Calculated properties

| formula | space group | functional | remark | result |
|---|---|---|---|---|
| LaPt5Sb | R-3, no. 148 | DFT-r2SCAN | - | unscreened free-electron (Drude) plasma energy 1.86 eV; lowest plasmon energy 12.64 eV; absorptance averaged over the solar spectrum in the opaque limit 40 %; luminous transmittance of a 10 nm thick film 17 %; hyperbolic bandwidth 0.00 eV; mean imaginary part of the interband dielectric function from 800 to 2500 nm 45 |
| Au9Zn4 | I4/m, no. 87 | DFT-r2SCAN | - | principal EFG component Vzz at the Zn site -2.07 ×10²¹ V/m²; Zn-site field-gradient asymmetry parameter 0.93; absolute value of eQV_zz/h at the zinc nucleus 6.12 MHz; highest Zn NQR frequency 1.64 MHz |
| Sr2Si2O5(OH)2·H2O | Fdd2, no. 43 | DFT-r2SCAN | - | energy above the convex hull 0.0 meV atom⁻¹; E_coh 5.25 eV/atom; density 3.30 g/cm³ |
| fluorite-type PtGa2 | Fm-3m, no. 225 | DFT-r2SCAN | - | ε2^inter(0.5 eV) 28; ε2^inter(0.75 eV) 29; ε2^inter(1 eV) 22; ε2^inter(1.25 eV) 15; ε2^inter(1.5 eV) 8.4; ε2^inter(2 eV) 4.6 |
| Ag2Au6Sn | C2/m, no. 12 | DFT-r2SCAN | - | principal EFG component Vzz at the Ag site -1.34 ×10²¹ V/m²; Ag-site field-gradient asymmetry parameter 0.25; principal EFG component Vzz at the Sn site 2.70 ×10²¹ V/m²; Sn-site field-gradient asymmetry parameter 0.37 |
| Rb2PbNb2O7 | Imm2, no. 44 | DFT-r2SCAN | - | volume 15.6 Å3/atom |
| C8H14N4OS | P-1, no. 2 | r²SCAN+rVV10 | - | volume 8.9 Å3/atom |
| LiCa2MnH6 | Fm-3m, no. 225 | DFT-HSE06 | - | calculated band gap 3.57 eV |
| Ca4ScPd5 | P4/mmm | DFT-r2SCAN | metallic, and in good metals electrons carry most of the heat | bulk modulus divided by modulus of rigidity 2.58; longitudinal elastic wave velocity (vl) 4.19 km/s; transverse acoustic velocity 2.12 km/s; average speed of sound 2.37 km/s; θ_Debye 257 K; minimum lattice thermal conductivity κ_min 0.62 W/m-K |
| SrZr2F10 | C2/c | DFT-r2SCAN | - | C11 70.9 GPa; C12 23.1 GPa; C13 45.3 GPa; C22 62.6 GPa; C23 26.4 GPa; C33 62.0 GPa |
| ordered ZnSe0.25S0.75 | R3m, no. 160 | DFT-r2SCAN | - | principal EFG component Vzz at the Se site 4.33 ×10²¹ V/m²; Se-site field-gradient asymmetry parameter 0.00 |
| SrCaTe2 | P63/mmc | r²SCAN+rVV10 | - | minimum calcium–tellurium bond distance d_min 3.18 Å; minimum strontium–tellurium bond distance d_min 3.34 Å |
| Hf8Pd3Ag | P4/mmm, no. 123 | DFT-r2SCAN | - | Hf 5d orbital occupancy per atom 3.0; centroid of the occupied Hf 5d PDOS (EF = 0) -1.83 eV; Pd 4d orbital occupancy per atom 9.2; centroid of the occupied Pd 4d PDOS (EF = 0) -3.94 eV; Ag 4d orbital occupancy per atom 9.7; centroid of the occupied Ag 4d PDOS (EF = 0) -5.43 eV |
| Cs3Re3S4I4 | Fm-3m, no. 225 | r²SCAN+SOC | - | hole-band spin splitting 0.00 meV; valence-band spin-splitting constant 0.00 eV Å; energy separation of the spin-split conduction bands 0.00 meV; spin-splitting strength α in the conduction band 0.00 eV Å |
| NbPdBi | I4/mmm | DFT-r2SCAN | - | reflectance (λ = 450 nm) 48 %; reflectance (λ = 550 nm) 49 %; reflectance (λ = 633 nm) 53 %; reflectance (λ = 650 nm) 55 % |
| livingstonite (HgSb4S8) | - | r²SCAN+rVV10 | - | electron effective mass parallel to the layers 0.35 mₑ; DOS effective mass md* of the conduction band 0.74 mₑ; effective DOS Nc (T = 300 K) 1.6e+19 cm⁻³; energy difference between the first and second conduction bands 0.00 eV; effective mass of holes 0.54 mₑ; effective mass of holes within the layers 0.38 mₑ |